r2SCAN+rVV10 predicts that the reaction O-[C3H9Si]* + AlMe3 → O-AlMe2* + [C3H9Si]Me (AlMe3 = trimethylaluminium) at a full inhibitor layer of (dimethylamino)trimethylsilane (bound by SiMe3(NMe2) + H* → SiC3H9* + C2H7N; 2.8 per nm²), less one molecule per cell, on amorphous SiO₂ with 4.1 OH per 100 Å² of surface (lateral cell area: 1.45 nm²) (remark: one patch of a glass that a learned potential made; the slab has a lower form) has a Bader charge of the reacting O atom at the transition state of -1.71 e, a Bader charge of the reacting Si atom at the transition state of 2.86 e, a Bader charge of the reacting Al atom at the transition state of 2.44 e and a Bader charge of the reacting C atom at the transition state of -0.73 e.
detailed balance with unit sticking on RPBE//rev-vdW-DF2 predicts that C₂H₂ adsorbed on the (110) facet of Mo₃Si with Si as the terminating layer (remark: the same calculation in rev-vdW-DF2 missed its lab check on binding energies) has a log10 of the rate constant for desorption in s⁻¹ at 200 °C of 0.0, a log10 of the rate constant for desorption in s⁻¹ at 300 °C of 3.0 and a log10 of the rate constant for desorption in s⁻¹ at 400 °C of 5.0.
ωB97M(2)//PBE0-D3(BJ) gives the gas-phase reaction Fe(CO)4(PMe3) → Fe(CO)4 + PMe3 (remark: this method missed its lab check; far from the other functionals; a ground state's spin is unsure) a bond-breaking enthalpy at 298 K of 324.1 kJ/mol.
LAK gives ZrMoSi (space group Pnma, no. 62) (DFT-r2SCAN optimised structure, b_0 < a_0 < c_0) a (ρ₀λ)_a, constant mean free path of 18.7 ×10⁻¹⁶ Ω m², a resistivity–mean free path product for transport along b, constant-λ approximation of 29.5 ×10⁻¹⁶ Ω m², a ρλ along the c axis at constant λ of 22.2 ×10⁻¹⁶ Ω m² and a constant-mean-free-path ρλ (harmonic mean over the three principal axes) of 22.7 ×10⁻¹⁶ Ω m².